{"compound": "YOs4Sb12", "space_group": "Im-3", "method": "GGA-PBE", "density [g/cm³]": 9.187, "mean distance to the nearest neighbour [Å]": 2.698, "lattice constant a [Å]": 9.418, "mean distance from the Y site to its 12 nearest neighbours [Å]": 3.502}
{"compound": "Ag3In", "space_group": "Cmmm", "method": "GGA-PBEsol", "density [g/cm³]": 9.929, "mean distance to the nearest neighbour [Å]": 2.812, "lattice constant a [Å]": 3.209, "lattice constant b [Å]": 4.828, "lattice constant c [Å]": 9.465, "shortest distance from Ag to another atom [Å]": 2.783}